Calculated properties

## HfAuAg in P4/nmm, Ga substituting for Au, 1 in 8
GGA-PBEsol results
density of states within about 0.4 eV of the Fermi level: 0.416 states/eV per atom

## YPdZn₄ intermetallic in F4̄3m, no. 216, Zr_{Y}, 1-in-4 replacement
r²SCAN results
lattice constant a: 7.258 Å
mean distance from the doped site to its 16 nearest neighbours: 3.017 Å
change in volume per atom: -1.384 %

## GeRhSc₂Si in C2/m, no. 12
HSE results
theoretical band gap: 0.0 eV

## NbV₂C₂ (niobium vanadium carbide) in R3̄m, no. 166, (112̄0) slab, slab thickness = 9.0 Å
GGA-PBEsol results
mean distance to the nearest neighbour: 1.996 Å
distance between the film's outermost nuclei: 7.511 Å
shortest distance between two atoms: 1.895 Å

## BaMg3 in P63/mmc, (10-11) surface, 8.2 Å film
r2SCAN+rVV10 results
remark: doubtful
density of states within about 0.2 eV of the Fermi level: 0.874 states/eV per atom

## AsIn₃Sb₂ in Cm, no. 8, neutral Sbᵢ, calculated in a cell of 24 atoms
GGA-PBEsol results
largest shift of a host atom: 1.504 Å

## ZnGaSnSb₃ (zinc gallium tin antimonide) in Imm2, no. 44, (1 0 0) slab, slab thickness = 8.8 Å
LDA results
density of states within about 0.2 eV of the Fermi level: 0.250 states/eV per atom

## WMo₉ intermetallic in P4/mmm, no. 123, (1 1 0) slab, slab thickness = 8.9 Å
PET-OMat-S (machine-learned potential) results
surface energy: 2.8 J/m²

## IrCo₇ intermetallic in R3̄m, no. 166, (112̄0) slab, slab thickness = 3.8 Å
GGA-PBEsol results
work function: 4.6 eV

## SrS₃ (strontium sulfide) in Aea2, no. 41, (1 0 0) slab, slab thickness = 13.5 Å
LDA results
remark: doubtful: it includes the strain energy of another functional's geometry
surface energy: 0.4 J/m²

## Bi₄GeS₇ in Cm, no. 8, neutral V_{Bi} (site 4 of 4), calculated in a cell of 36 atoms
M06-SX results
theoretical gap between filled and empty levels: 0.999 eV
net spin moment of the cell: 1 μB
largest spin moment on one atom: 0.221 μB

## AlAs₂In₂N in P3m1, no. 156
HSEsol results
density of states within about 0.2 eV of the Fermi level: 0.078 states/eV per atom